Ag3 Br8 Zr1 (R-3m, #166); r2SCAN+rVV10; average Ag Bader charge 0.58 e; average Zr Bader charge 2.27 e; average Br Bader charge -0.50 e
Ba5 N6 Si2 (P212121, #19); r²SCAN; average Ba Bader charge 1.36 e; average Si Bader charge 3.05 e; average N Bader charge -2.15 e